Crystal	Symmetry	Case	Functional	Remark	Result
HgIn2PbCl4	C2/m	(010) surface, 6.5 Å film	DFT-HSE06	-	E$_{surf}$ 0.16 J/m^2
BiNb$_2$Sc$_2$As	Cmcm	-	DFT-r2SCAN	-	ρ 7.586 g/cm^3; nearest-neighbor distance averaged over all atoms 2.855 Å; a-axis lattice constant 5.693 Å; b lattice parameter 15.07 Å; length of lattice vector c 5.710 Å; average distance from Bi to its 9 nearest neighbors 2.921 Å
GaIn$_6$P$_5$As$_2$	Cm	neutral Ga antisite on the As site (site 2 of 2), 42-atom supercell, elemental reference states	r2SCAN+D3(BJ)	doubtful	ΔE$_f$ 2.08 eV
AgRuF$_6$	P$\bar{3}$1c	-	r2SCAN+rVV10	-	largest atomic spin magnetic moment 1.768 μB